compound, space group, case, method, remark, log10 of the vacancy concentration per host atom required to trap 50% of the O at 100 °C, log10 of the vacancy concentration per host atom required to trap 50% of the O at 400 °C, log10 of the vacancy concentration per host atom required to trap 50% of the O at 800 °C
NbN, P-6m2, O bound to the N vacancy, RPBE on rescaled r²SCAN geometries, not checked against measurements, -77.0, -43.0, -27.2
Ta2C, P-3m1, O bound to the C vacancy, DFT-r2SCAN, not checked against measurements, -34.0, -19.1, -12.2